First-principles data

[hybrid DFT (HSE06)] Cs2Al2As2O7 [Imm2, No. 44]: theoretical energy gap = 4.86 eV
[hybrid DFT (HSE06)] Sr2GeO4 [P21/c, No. 14]: theoretical energy gap = 5.48 eV
[hybrid DFT (HSE06)] MnH6C2P2O6 [P-1, No. 2]: theoretical energy gap = 5.66 eV
[hybrid DFT (HSE06)] Sr2CdP2 [Cmc21, No. 36]: theoretical energy gap = 1.62 eV
[hybrid DFT (HSE06)] KBO2 [R-3c, No. 167]: theoretical energy gap = 5.98 eV
[hybrid DFT (HSE06)] Cu6TaNbTe8 [P-4m2]: theoretical energy gap = 1.56 eV
[r²SCAN+rVV10] Ir7Pt [R-3m, No. 166]: theoretical energy gap = 0.00 eV
[DFT (r2SCAN)] SrRuO4 [I41/a, No. 88]: theoretical energy gap = 0.91 eV
[DFT (r2SCAN)] In3AlO6 [R-3]: theoretical energy gap = 2.37 eV
[an optimally tuned hybrid with spin-orbit coupling] orthorhombic La2TiO5: theoretical energy gap = 5.76 eV
[r²SCANh] Bi24B2O39 [P1]: theoretical energy gap = 3.49 eV
[G0W0 with spin-orbit coupling] beta-GaN: theoretical energy gap = 3.32 eV; vs expt.: band gap = 3.3 eV (zincblende, 0 K, direct)